[r2SCAN] Ga-Zn-O in the amorphous phase (Ga:Zn at. ratio 1:5), O atom (bonded to 4 Zn; 3.82 Å from the defect) at an O vacancy (charge +2; the missing O was bonded to 4 Zn; nearest metals Zn at 2.1 Å, Zn at 2.6 Å, Zn at 2.7 Å, Zn at 2.8 Å and Zn at 3.4 Å) (remark: such values missed their lab check; a learned potential made the glass): ¹⁷O QCC (C_Q) = -2.88 MHz, EFG tensor asymmetry = 0.86
[r2SCAN+rVV10] originally bare a-InGaZnO4 slab with 7.7 S atoms/nm² substituted on O sites, 1.16 nm² supercell (remark: a rebuilt layer, which a real surface needn't reach; from a provisional projection; one patch of a glass that a learned potential made; the slab may be too thin): ⟨ICOHP⟩ of intact In–O back bonds, before modification, surface In sites taking up 1 added S = -3.77 eV, average In-O back-bond ICOHP after surface modification (unbroken bonds, surface In with 1 added S) = -3.78 eV
[HSE06 ΔSCF on r2SCAN geometries] amorphous In-Ga-Zn oxide (In:Ga:Zn = 3:1:1), In atom (with a share of the trapped electrons; neighbours O at 2.06, 2.20, 2.27 and 2.40 Å; nearest metal Zn at 2.57 Å; 1.93 Å from the defect) at an O vacancy (charge 0; the missing O was bonded to 2 In and 2 Zn; nearest metals Zn at 1.5 Å, In at 1.9 Å, In at 2.3 Å, Zn at 2.3 Å and Zn at 3.5 Å) (remark: not checked against measurements; a learned potential made the glass; it may ionize in a larger cell): In 3d chemical shift in binding energy, referenced to the average of all In sites in the defect-free film = -0.56 eV
[dielectric-dependent r2SCAN hybrid on r2SCAN geometries] InP (F-43m), interstitial Li at the In core of the perfect 60° dislocation, Burgers vector 1/2⟨110⟩, line along ⟨110⟩, glide plane (111), core structure: glide set, with a 5/7 ring and a single period, one defect per 16.7 Å of line (remark: the same calculation in r2SCAN missed its lab check in Si; only the best place tried, as it's hardly bound or is repelled; includes the potential of a charged line, which depends on the cell): Eb to the dislocation (q = +1, Eb > 0 attractive) = -0.01 eV
[rev-vdW-DF2] the reaction SiH3CH3* → CH3* + SiH3* on Si-terminated MnP-type RhSi(011) (axes b < a < c) precovered with 10.1 F per nm², 1.58 nm² cell (remark: this method missed its lab check on clean surfaces' barriers; the layer has a lower arrangement that the search missed; the saddle has no imaginary mode on a rigid slab; the surface itself rearranges; counts from the reactant's rearranged layer; the top may be too high, as its layer is in a higher form than the reactant's; may include a further rebuilding of the surface): transition-state energy referenced to the vapor-phase reactant = 1.02 eV
[r2SCAN+rVV10] Ba:Hf0.5Zr0.5O2 in the antipolar Pbca phase, 3.12 cation% Ba, with compensating V_O on 1.56% of O sites, Zr16Hf15BaO63 SQS supercell, one configuration, matched to the polar phase's (111) plane at -2% biaxial strain, own lowest-energy orientation: mean Bader charge on Ba atoms = 1.53 e, mean Bader charge on Hf atoms = 2.72 e, mean Bader charge on Zr atoms = 2.68 e, mean Bader charge on O atoms = -1.35 e
[r2SCAN molecular dynamics] Si(100)-2×1 fully covered by F-Si-Si-F dimers, one impact of a neutral 25 eV Cl atom, perpendicular incidence, path 1.31 Å from one Si lying 2.5 Å below the top and 0.63 Å from a second Si lying 3.9 Å below the top, slab temperature 0 K, depths referenced to the highest host atom, positive downward (remark: one trajectory, not a mean): depth of the projectile at t = 0.8 fs = -3.98 angstrom, depth of the projectile at t = 6.2 fs = -3.35 angstrom, depth of the projectile at t = 11.6 fs = -2.72 angstrom, depth of the projectile at t = 17 fs = -2.09 angstrom, depth of the projectile at t = 22.4 fs = -1.46 angstrom, depth of the projectile at t = 27.9 fs = -0.83 angstrom
[r2SCAN on HSE06 geometries] zinc-blende gallium monoarsenide, substitutional N impurity at the As site complexed with Ga on the As site (N(As)–Ga(As)), charge -1, spin 1/2, about C1 symmetry, nucleus: As with 4 Ga at 2.46 to 2.51 Å, 3.88 Å from the atom with the most spin (remark: the isotropic part lacks core polarization; in a test radical the isotropic part was over 25% off the all-electron value): ⁷⁵As isotropic hyperfine coupling constant a_iso = 52.8 MHz, axial component T of the As-75 hyperfine tensor (A∥ = a_iso + 2T) = 21.2 MHz
[r2SCAN + T-matrix and Boltzmann transport] ZB indium monoarsenide, substitutional Pb impurity at the In site (Pb(In)), q = +1, defect density 1×10²⁰ cm⁻³, without phonon-carrier scattering (remark: this method missed its lab check on dopants that give free carriers; the defect's scattering is probably a little low; the host's gap nearly or wholly closes in this functional): κL at 200 K = 24.4 W/m·K, κL at 400 K = 12.7 W/m·K, κL at 600 K = 8.25 W/m·K
[LAK on r2SCAN geometries] In-Ga-O in the amorphous phase (In:Ga at. ratio 2:1), O atom (bonded to 1 In and 2 Ga; 3.09 Å from the defect) at an O vacancy (charge +2; the missing O was bonded to 1 In and 2 Ga; nearest metals Ga at 2.1 Å, In at 2.2 Å, Ga at 2.6 Å, Ga at 2.8 Å and In at 3.6 Å) (remark: such values missed their lab check; a learned potential made the glass; includes a lasting rearrangement of the glass): ¹⁷O QCC (C_Q) = 5.79 MHz
[PBEsol + Boltzmann transport] ScPtGa (Pnma) (remark: the same calculation in r2SCAN missed its lab check): ρa(373 K), phonon-limited = 29.5 uOhm cm, ρph along the b axis at 373 K = 34.6 uOhm cm, phonon-limited electrical resistivity along c at 373 K = 55.2 uOhm cm, directionally averaged electron-phonon resistivity at 373 K = 37.1 uOhm cm
[r2SCAN molecular dynamics] disilicon dinitride oxide, struck N lattice atom, sinoite structure, c < b < a, PKA bonded to 3 Si, 200-atom supercell, 0 K, recoil along [0.71 -0.33 1], 32° from the direction to a bonded neighbor, impact parameter 0.9 Å with the Si atom 1.4 Å ahead: max. KE of any other atom (E_PKA = 11.9 eV) = 2.5 eV, max. KE of any other atom (E_PKA = 14.3 eV) = 2.9 eV, max. KE of any other atom (E_PKA = 17.2 eV) = 3.5 eV, max. KE of any other atom (E_PKA = 20.6 eV) = 4.1 eV, max. KE of any other atom (E_PKA = 24.8 eV) = 4.7 eV, max. KE of any other atom (E_PKA = 27.1 eV) = 5.1 eV
[r2SCAN+rVV10 + transition-state theory with a kT/h prefactor] an As dangling bond (backed by two Ga and one As) near the interface of Al2O3 on As-terminated GaAs(001), 1.6 Å into the GaAs from interface 2, the lower As-terminated (001) face of GaAs against Al2O3, total charge 0, reaction: As• + NH3 → As-NH2 + H (remark: one path at one site in one model; the released atom ends up bonded, not free; an end point may not be fully relaxed; the bonds that change differ from those named; more than one step, with one saddle converged; not checked against measurements): decadic logarithm of the ZPVE-corrected rate constant of the reverse reaction in s⁻¹ at 125 °C = 1.4, decadic logarithm of the ZPVE-corrected rate constant of the reverse reaction in s⁻¹ at 400 °C = 6.4
[HSE06] Si vacancy near the Si3N4/Si(001) interface, located in Si, interface 1 at a distance of 1.2 Å (remark: one site in one model; includes a wider rearrangement of the stack; the carrier is trapped on other atoms nearby; this method missed its lab check): (-1/-2) charge transition level above the Si VBM = 1.02 eV
[r2SCAN on HSE06 geometries] hexagonal lanthanum sesquioxide (P-3m1), substitutional N impurity at the O site complexed with a substitutional Hf impurity at the La site (N(O)–Hf(La)), charge +1, spin 1/2, on the O site with 6 La at a mean 2.73 Å, about C1 symmetry, nucleus: La with 6 O at 2.35 to 2.75 Å and 1 N at 2.82 Å, 2.82 Å from the atom with the most spin (remark: this charge is never the stable one): ∫(ρ↑ − ρ↓) dV over the atom's Voronoi cell = 0.013 electrons
[r2SCAN+rVV10] hydroxylated monoclinic HfO2 (-111) with terminal and bridging OH densities of 2.3 and 2.3 nm⁻² respectively, reaction O-H* + O-InMe2* → (O)2InMe* + CH4 (later ligand exchange; following O-H* + InMe3 → O-InMe2* + CH4; the grafted In is bonded to one O and one OH of the surface), cell area 1.31 nm²: ε_HOMO of the product slab relative to the vacuum level after removal of any volatile product = -6.16 eV, lowest unoccupied orbital energy of the slab on the vacuum scale after the step, once any gaseous product has left = -1.94 eV, μ_after − μ_before for the surface in this step (per cell, outward component, without any gaseous product) = 0.00 e Å
[ωB97X-D3(BJ)] gas-phase abstraction Ru(MeCp)2 + CH3 → Ru(cyclo[C(CH2)CHCHCHCH])(MeCp) + CH4: Hirshfeld charge of Ru in the first product = 0.30 e, C-H bond length in the second product (bond formed by the reaction) = 1.10 angstrom, MBO of the newly formed C–H bond in product 2 = 1.00, Hirshfeld charge of the carbon atom in the second product = -0.17 e
[harmonic transition-state theory on RPBE//rev-vdW-DF2] the reaction MoO2(acac)2* → MoO2(CH3C(O)CHC(CH2)O)(acac)* + H* on Mo(321) precovered with 5.4 Si per nm², 1.67 nm² cell, acac: acetylacetonate (remark: may be too fast, as any rise to the separated fragments isn't counted): 200 °C forward rate constant, log10(k/s⁻¹) = 3.2, 300 °C forward rate constant, log10(k/s⁻¹) = 4.8, 400 °C forward rate constant, log10(k/s⁻¹) = 5.9, base-10 logarithm of the reactive sticking coefficient at 300 °C = -5.1
[harmonic transition-state theory on RPBE//rev-vdW-DF2] reaction Rh(MeCp)* + O* → Rh* + cyclo[C(CH3)(O)CHCHCHCH]* on Rh(211) (remark: an adsorbate's ring lies on the surface, and has nearly left its metal; the saddle is only one stage's, and another may be higher; a much lower path may exist; DFT didn't follow the whole path): log10 of the forward rate constant in s⁻¹ at 200 °C, per site at unit coverages = -11.0, log10 of the forward rate constant in s⁻¹ at 300 °C, per site at unit coverages = -6.8, log10 of the forward rate constant in s⁻¹ at 400 °C, per site at unit coverages = -3.9
[r2SCAN] amorphous In-Ga-Zn oxide (In:Ga:Zn = 1:3:2), Zn atom (bonded to 4 O; 3.30 Å from the defect) at an O vacancy (charge 0; the missing O was bonded to 1 In and 2 Ga; nearest metals Ga at 1.6 Å, Ga at 1.8 Å, In at 2.5 Å, Ga at 3.0 Å and Zn at 3.2 Å) (remark: such values missed their lab check; a learned potential made the glass): C_Q (e²qQ/h) of ⁶⁷Zn = -23.1 MHz, EFG tensor asymmetry = 0.83
[PBEsol on r2SCAN geometries] clean TiN(100) surface, one impact of a neutral 25 eV Ar atom, normal incidence, impact parameter 0.63 Å to a topmost N and 1.49 Å to Ti at 0.2 Å below the top, T = 0 K, at maximum force on the projectile (remark: not checked against measurements; one trajectory, not a mean): potential energy referenced to the undisturbed surface and a distant projectile = 13.81 eV
[PBEsol on r2SCAN geometries] a-SiOₓ, x = 1.75, with a single Co interstitial, q = +1, mean over supercells (remark: not checked against measurements; the glass is a bond-switching model): ΔE‡ for 10 Å migration from the lowest-energy site = 0.81 eV
[r2SCAN+rVV10//rev-vdW-DF2] reaction Al(N(CH3)2)2(CH3)* → Al(N(CH3)2)2* + CH3* on Al-terminated D023-ZrAl3(110) (remark: the same calculation in rev-vdW-DF2 missed its lab check; no saddle was found on the path): energy of the highest point on the proposed path relative to the adsorbed reactant = 0.52 eV, highest energy on the proposed pathway, relative to the vapour-phase reactant = -2.49 eV
[LC-ωPBE-D3(BJ)/SMD//B3LYP-D4] cleavage of the Si–O bond of a Si(OH)2-O unit in the ring cluster Si(OH)2O(SiH2O)3 (modelling SiO2) by H2F3⁻ in aqueous solution, associative attack at 1 molar etchant, with 3 more water molecules included explicitly (remark: this method missed its lab check): free energy of the pre-reaction complex with respect to the isolated reactants at 25 °C = 19.8 kJ mol⁻¹, Gibbs free energy of the first transition state (Si-F bond formation and H transfer) relative to the separated reactants at 25 °C = 47.5 kJ mol⁻¹, ΔGIM relative to the sum of the isolated reactants (adduct intermediate, T = 25 °C) = 39.9 kJ mol⁻¹, Gibbs energy of the Si–O cleavage/H-transfer transition state TS2 at 25 °C relative to the reactants at infinite separation = 46.7 kJ mol⁻¹, product-complex free energy at 25 °C, referenced to the free reactants = 13.8 kJ mol⁻¹